DFT results

compound	case	method	remark	segregation energy from the same sort of site in bulk TiSi₂ (negative if bound) at the most stable site [eV]
interstitial O at the (131) twin boundary of C54-TiSi₂	1.37 solutes/nm², a < b < c setting	DFT (r2SCAN)	not checked against measurements	-1.13